DFT results

r2SCAN and r2SCAN+rVV10 gives In$_2$TeS$_2$ (#109) an ω$_{LO}$,max of 324 cm^-1. r2SCAN meta-GGA gives ThCu2P2 (P-3m1) a centroid of the Th-projected phonon DOS of 104 cm^-1, a centroid of the Cu-projected phonon DOS of 121 cm^-1 and a centroid of the P-projected phonon DOS of 283 cm^-1. HSE06 with spin–orbit coupling gives valence-band holes in AuSbF$_6$ (#225) a Seebeck coefficient at 600 K and a carrier concentration of 1e+18 cm⁻³ of 823 uV/K, a Seebeck coefficient at 600 K and a carrier concentration of 1e+19 cm⁻³ of 625 uV/K, a Seebeck coefficient at 600 K and a carrier concentration of 1e+20 cm⁻³ of 426 uV/K and a Seebeck coefficient at 600 K and a carrier concentration of 1e+21 cm⁻³ of 226 uV/K. r2SCAN meta-GGA predicts that W3Mo (P4/mmm) has a dimensionless electron–phonon coupling (EPC) strength λ of 0.30, a Σλ_ν/λ for the three lowest phonon branches (ν = 1–3) of 25 %, a SC transition temperature (Tc) of 0.00 K, a T$_c$ (anisotropic) of 0.00 K, a phonon-enhanced Sommerfeld coefficient of 5.1 mJ/(K² mol of formula units) and a N_↑(E$_F$) + N_↓(E$_F$) of 0.42 per eV per atom.